Simulation summary

LAK on r2SCAN geometries predicts that an O atom (bonded to 1 Ga and 3 Zn; 2.66 Å from the defect) at an O vacancy holding two H (charge 0; as two H on metals; the missing O was bonded to 1 Ga and 3 Zn; nearest metals Ga at 1.6 Å, Zn at 2.1 Å, Zn at 2.2 Å, Zn at 3.0 Å and Zn at 3.5 Å) in non-crystalline Ga-Zn oxide of metal composition Ga:Zn = 1:5 (remark: such values missed their lab check; a learned potential made the glass; includes a lasting rearrangement of the glass) has a ¹⁷O C_Q of -2.41 MHz.

r2SCAN meta-GGA gives an O atom (bonded to 2 In and 1 Ga; to 2 In and 2 Ga without the defect; 2.98 Å from the defect) at an O vacancy holding one H (charge +1; as H on metal; the missing O was bonded to 1 In, 1 Ga and 2 Zn; nearest metals Ga at 1.9 Å, Zn at 2.3 Å, In at 2.5 Å, Zn at 2.6 Å and Ga at 3.2 Å) in amorphous In-Ga-Zn oxide (In:Ga:Zn = 3:2:1) (remark: such values missed their lab check; a learned potential made the glass; includes a lasting rearrangement of the glass) a ¹⁷O C_Q of 5.16 MHz and a quadrupolar asymmetry parameter η$_{Q}$ of 0.84.

LAK on r2SCAN geometries predicts that an O atom (bonded to 4 Ga; to 3 Ga without the defect; 3.72 Å from the defect) at an O vacancy (charge +2; the missing O was bonded to 3 Ga; nearest metals Ga at 2.3 Å, Ga at 2.3 Å, Ga at 2.9 Å, Ga at 3.0 Å and Zn at 3.3 Å) in amorphous Ga-Zn oxide (Ga:Zn = 5:1) (remark: such values missed their lab check; a learned potential made the glass; includes a lasting rearrangement of the glass) has a ¹⁷O C_Q of -2.71 MHz.

HSE06 on r2SCAN geometries gives an O atom (bonded to 3 In; to 3 In and 1 Zn without the defect; 2.39 Å from the defect) at interstitial H (charge -1; as H on metal; nearest metals In at 1.7 Å, Zn at 1.8 Å, In at 2.1 Å, In at 3.3 Å and In at 3.4 Å) in non-crystalline In-Zn oxide of metal composition In:Zn = 2:1 (remark: such values missed their lab check; a learned potential made the glass; usually not the lowest form at this charge) a ¹⁷O C_Q of 5.69 MHz.